With DFT (r2SCAN), we obtain for the (H_i + Zr_Hf) complex in monoclinic hafnia (net magnetization 1 μB (q = 0), 0 μB (q = -1), metastable geometry for q = 0) (remark: one charge is never the lowest (negative U); such barriers missed their lab check, and real ones can be far lower) an Eb,n (classical, CC diagram, q = 0 before capture) of 0.10 eV and a Marcus-theory energy barrier to electron capture, initial charge 0 of 0.14 eV.